Computed values

KMgSb in No. 186, (10-10)-oriented surface, 8.3 Å film; PBE0@PBE; IP: 3.32 eV
FeB-type MnB, (001)-oriented surface, 4.1 Å film; DFT (PBEsol) (remark: doubtful); electron work function: 4.98 eV
ordered TlSe0.75S0.25 in No. 42; r2SCAN meta-GGA; mean separation ⟨d⟩ between sulfur and its 2 closest neighbors: 2.584 Å
Cs2SiCl2F4 in No. 139; DFT (PBEsol) (remark: doubtful: the cell and its end members may not have kept one structure); mixing enthalpy with respect to Fm-3m Cs2SiF6 and Fm-3m Cs2SiCl6: 9.773 meV per atom